1. bare Ir(111), surface Ir atom (bonded to 9 Ir, and to 2 C and Co of the adsorbate; 0.2 Å above the adsorbate-free surface's top heavy atom) beside intact adsorbed CoCp2, coverage 0.98 per nm²: PBEsol ΔSCF on r²SCAN+rVV10 geometries (remark: its lab check passed, but had no case like this; partly dissociated, with a bond stretched by over 18%) binding energy Eb of the iridium 4f7/2 level with respect to the Fermi energy after calibration to one experimental line 60.62 eV, XPS chemical shift of Ir 4f7/2 from the substrate component -0.19 eV